Calculated properties

When Mg incorporated on the Bi sublattice (Mg_Bi) (12-fold site) in In₅Sn₂Bi₅ (space group C2/m, no. 12) (site fraction 1/15) is calculated with r2SCAN, the electronic DOS in a window of about ±0.4 eV centered on the Fermi energy is 0.483 states/eV per atom.

When ZnGeSe (space group P3m1, no. 156) is calculated with HSE06, the electronic DOS in a window of about ±0.4 eV centered on the Fermi energy is 0.311 states/eV per atom.

We ran r2SCAN on N incorporated on the P sublattice (N_P) (site 1 of 2) in SrV₂P₄O₁₄ (space group P1̄, no. 2) (site fraction 1/8) (remark: doubtful: it includes the strain energy of another functional's geometry) and found that its substitutional energy is 9.3 eV.

When P substituting for O in Sr2FeTaO6 (space group Fm-3m) (1 in 24) is calculated with r2SCAN (remark: not the ground state), the average distance from the dopant site to its 2 nearest neighbors is 2.247 Å and the volume change per atom is 3.643 %.

We ran DD-PBE0 on NaGa₅S₉ (space group P1, no. 1) (closely spaced impurity pair) and found that its calculated largest E_g near the Fermi energy is 2.219 eV and its calculated E_gap (HOMO-LUMO) is 2.219 eV.

When the (110) surface of Pb4SnSeTe4 (space group I4mm) (6.4 Å film) is calculated with HSE06, the mean nearest-neighbour distance is 2.946 Å, the vertical distance between the film's topmost and bottommost nuclei is 3.266 Å and the smallest interatomic separation is 2.783 Å.

When the (010) surface of La₂PtSi₂ (space group C2/m, no. 12) (film 6.4 angstroms in thickness) is calculated with HSE03, the WF is 3.4 eV.

We ran WC on CsRbNa4AsP (space group C2) (remark: doubtful: it includes the strain energy of another functional's geometry) and found that its excess enthalpy over a mechanical mixture of Pmm2 CsRbNa₄As₂ and Pmm2 CsRbNa₄P₂ is 0.201 meV per atom.

When MnFe₂Ni (space group R3̄m, no. 166) is calculated with r2SCAN (remark: doubtful), the C44 is 59.92 GPa, the ν_VRH is 0.322, the polycrystalline longitudinal sound velocity is 5.516 km/s, the shear sound speed (polycrystalline) is 2.827 km/s and the θ_D from elastic constants is 409.3 K.

We ran r2SCAN on a neutral Al-site vacancy (V_Al) (site 1 of 2) in AlB₂N₃ (space group Pm, no. 6) (48-atom supercell) and found that its mean radial shift ⟨Δr⟩ of the defect's first neighbours (negative if inward) is 0.016 Å and its maximum atomic displacement in the host lattice is 0.163 Å.

When CoPdSb₂ (space group P3̄m1, no. 164) is calculated with r2SCAN+rVV10, the formation enthalpy is -0.2 eV/atom.

We ran r2SCAN on the (110) surface of Ni₃Cu (space group P4/mmm, no. 123) (film 8.7 angstroms in thickness) and found that its surface energy σ is 2.4 J/m².

When neutral Al on the Ta site (Al_Ta) in TaRu₅Al₄ (space group P4/mmm, no. 123) (40-atom supercell) is calculated with HSE06, the electronic DOS in a window of about ±0.4 eV centered on the Fermi energy is 0.458 states/eV per atom.

When the (110) surface of Na₂LiRhH₆ (space group Fm3̄m, no. 225) (film 7.6 angstroms in thickness) is calculated with LAK, the electron affinity is 2.6 eV.

When a sheet of HfZrSe3Te (space group C2/m) (2 layers) is calculated with rVV10 (remark: doubtful: the cells may differ in a second way, such as a distortion that only some of them made, so their differences needn't come from the stated change), the electron affinity is 5.2 eV.

When Ir incorporated on the Pt sublattice (Ir_Pt) (next to 3 Pd and 9 Pt) in Pt₆Pd₂Cu (space group P6̄m2, no. 187) (16.7% Ir substitution) is calculated with PBEsol+DMFT, the largest persistent d-electron local moment in the paramagnet is 0.085 μ_B and the maximum short-time (τ = 0) d-shell moment is 0.764 μ_B.